Calculated properties

K$_2$NaPb$_2$Cl$_8$ [P$\bar{1}$, triclinic] by MS1 (remark: doubtful: it includes the strain energy of another functional's geometry) -> formation energy referenced to the P$\bar{1}$ phases of K$_3$Pb$_2$Cl$_8$ and Na$_3$Pb$_2$Cl$_8$ -3.241 meV per atom